{"compound": "Cd3HgSe2Te2", "space_group": "Pmm2", "system": "-2% biaxial strain in the (001) plane", "method": "Stillinger-Weber (force field)", "E_strain [meV per atom]": 5.286, "mean in-plane normal stress in the tension-positive convention [GPa]": -1.376}
{"compound": "BaCaSn2O6", "space_group": "P4/mmm", "method": "DFT-PBE", "remark": "without LO-TO splitting", "highest phonon wavenumber at q = 0 (without LO–TO splitting) [1/cm]": 757}
{"compound": "PbCaTi2O6", "space_group": "Cmcm", "method": "DFT-PBEsol", "average volume per atom [A^3/atom]": 11.6}
{"compound": "YScN2", "space_group": "C2/m", "method": "PW91", "remark": "doubtful: the gap is so narrow that the bands may be crossed or inverted", "computed minimum direct energy gap [eV]": 0.677}
{"compound": "fluorite-type cobalt disilicide", "space_group": "Fm-3m", "method": "DFT-PBE", "remark": "without LO-TO splitting", "highest phonon wavenumber at q = 0 (without LO–TO splitting) [1/cm]": 333}
{"compound": "ScNbO4 (scandium niobate)", "space_group": "Cmmm", "method": "PET-OMat-S (machine-learned potential)", "average volume per atom [A^3/atom]": 12.3}
{"compound": "Sn2SiGeO8", "space_group": "Pmmm", "system": "-1% biaxial strain in the (001) plane", "method": "DFT-PBEsol", "a [Å]": 2.978, "b-axis length [Å]": 6.351, "c [Å]": 6.560, "mass density [g/cm3]": 6.237, "mean nearest-neighbor separation [Å]": 1.895, "d_min(Si–first shell) [Å]": 1.784}
{"compound": "Cs2AgFeF6", "space_group": "P-3m1", "method": "PBE+U", "magnetic moment [μB per atom]": 0.17}
{"compound": "MgZn2O3", "space_group": "P3m1", "system": "P3m1 order with 17% unlike pairs", "method": "rigid-ion Morse (force field)", "total-energy difference E − E(ordered P63mc) [meV per atom]": 0.165}
{"compound": "CsLiCoF4", "space_group": "P4/mmm", "system": "at 1.5 GPa", "method": "HSE03", "magnetic moment [μB per atom]": 0.00}
{"compound": "Mg2SnGeO6", "space_group": "R3", "method": "mBJ", "computed minimum direct energy gap [eV]": 4.246}
{"compound": "MgHgSeTe", "space_group": "Pmm2", "system": "on the lattice of CdHgSeTe", "method": "PET-OMat-S (machine-learned potential)", "Voigt–Reuss–Hill shear modulus [GPa]": 13.81, "modulus of elasticity (Hill average) [GPa]": 36.13, "VRH Poisson's ratio": 0.308, "aggregate compressional wave velocity VP [km/s]": 3.048, "isotropic aggregate VS [km/s]": 1.606, "elastic-constant Debye temperature TD [K]": 165.9}
{"compound": "CrMoC2", "space_group": "R-3m", "system": "+1% biaxial strain in the (0001) plane", "method": "DFT-PBE", "density of states N(E) averaged over approximately EF ± 0.2 eV [states/eV per atom]": 0.497, "mean Fermi speed [10⁵ m/s]": 3.802, "spin polarization near the Fermi level [%]": 24.11, "largest atomic spin magnetic moment [μB]": 1.862, "E_strain [meV per atom]": 2.880, "mean in-plane normal stress in the tension-positive convention [GPa]": 4.836}
{"compound": "1T-platinum disulfide", "system": "on the lattice of PtSe2", "method": "PBE+D3(BJ)", "bulk modulus B0 [GPa]": 25}
{"compound": "FeAu7", "space_group": "Fm-3m", "method": "DFT-PBEsol", "remark": "not the ground state", "average volume per atom [A^3/atom]": 16.6}
{"compound": "HfTaSi2", "space_group": "Cmmm", "method": "DFT-PBE", "formation energy per atom [eV per atom]": -0.33}